Calculated properties

alpha-As₂Te₃ was studied in r2SCAN's bands fitted to HSE06's (with spin-orbit coupling), where its SOC-included HSE06 gap of the input bands equals 0.58 eV.
Ga8O5(BO4)(BO3)3 (space group Cm) was studied in r2SCAN's bands fitted to HSE06's (with spin-orbit coupling), where its SOC-included HSE06 gap of the input bands equals 4.82 eV.